{"formula": "ClF3 adsorbed on a bare In0.5Ga0.5As(110) slab", "case": "molecular adsorption, coverage 0.69 nm⁻²", "xc": "r²SCAN+rVV10", "remark": "partly dissociated, with a bond stretched by over 18%; the alloy is an ordered stand-in; at best metastable, as a reacted form is lower in r2SCAN+rVV10", "shortest bond from adsorbate F to surface In [Å]": 2.29, "shortest bond from adsorbate F to surface Ga [Å]": 1.93, "largest change in Cl-F bond length on adsorption [Å]": 0.319}